DFT results

crystal, system, method, remark, O Bader charge (ground state) [e], "final-state Bader charge of O, including the core-hole charge [e]"
amorphous SiO₂ with a surface OH density of 4.1 nm⁻², "surface O atom (bonded to Si, and to Mg of the adsorbate; 2.0 Å below the adsorbate-free surface's top heavy atom) beside the adsorbed product of the step O-H* + O-Mg(C5H5)* → (O)2Mg* + CpH (earlier: MgCp2 binds at O-H and loses Cp as CpH), 0.69 nm⁻² coverage", r2SCAN on r2SCAN+rVV10 geometries, "one small patch, and a learned potential made the glass; the surface is metastable, as it has a lower form; the product may have lower forms", -1.58, -0.88